Calculated properties

Compound & Space group & Case & Method & Result \\
\hline
Ir$_{5}$Pd & No. 6 & at 4 GPa & DFT (PBEsol) & density 21.05 g/cc; ⟨d$_{NN}$⟩ 2.680 Å; average distance from the Pd site to its 12 nearest neighbors 2.715 Å \\
SrMgO$_{4}$ & No. 5 & - & r2SCAN meta-GGA & density 3.976 g/cc; ⟨d$_{NN}$⟩ 1.769 Å; unit cell dimension a 6.529 Å; b 3.784 Å; c 6.673 Å; interaxial angle β in the conventional cell 117.0 degrees \\
CoNiAs & P4/nmm & - & r2SCAN meta-GGA & density 8.750 g/cc; ⟨d$_{NN}$⟩ 2.285 Å; unit cell dimension a 3.572 Å; c 5.729 Å; d$_{min}$(Ni–any atom) 2.272 Å \\
Li$_{3}$AsSSe$_{3}$ & No. 8 & - & DFT (PBEsol) & density 3.373 g/cc; ⟨d$_{NN}$⟩ 2.329 Å; unit cell dimension a 8.308 Å; b 8.344 Å; c 6.593 Å; interaxial angle β in the conventional cell 128.2 degrees \\
Ca$_{2}$ScTaO$_{6}$ & No. 123 & - & r2SCAN meta-GGA & density 5.162 g/cc; ⟨d$_{NN}$⟩ 2.107 Å; unit cell dimension a 4.000 Å; c 8.085 Å; average distance from the Ca site to its 12 nearest neighbors 2.854 Å \\
HfZrSi$_{2}$O$_{8}$ & No. 6 & - & r2SCAN meta-GGA & density 5.876 g/cc; ⟨d$_{NN}$⟩ 1.733 Å; unit cell dimension a 5.357 Å; b 3.582 Å; c 6.826 Å; interaxial angle β in the conventional cell 101.7 degrees \\
Rh$_{2}$Ni$_{7}$ & No. 69 & - & DFT (PBEsol) & density 10.14 g/cc; ⟨d$_{NN}$⟩ 2.471 Å; unit cell dimension a 3.566 Å; b 10.59 Å; c 10.70 Å; average distance from the Ni site to its 12 nearest neighbors 2.507 Å \\
RuScNa$_{2}$O$_{6}$ & P4/mmm & P4/mmm order with 67% unlike pairs & r2SCAN meta-GGA & density 3.921 g/cc; ⟨d$_{NN}$⟩ 2.067 Å \\